Within HSE06, TlPrS2 (space group R-3m) (remark: 4f levels left out) is found to have a calculated bandgap energy of 2.15 eV.
KAg2In3 (space group P6/mmm) was studied in r²SCAN, where its total magnetic moment per atom equals 0.00 μB per atom.